Computed values

HSE06 gives nickel-site cobalt (CoNi) in LaSc2Ni (No. 123) (1 in 8) a substitution energy of 0.72 eV.

PBEsol gives titanium-site scandium (ScTi) (next to 3 In, 8 Pd and 3 Ti) in Ti2Pd3In (No. 164) (1 in 12) a substitution energy of -0.87 eV.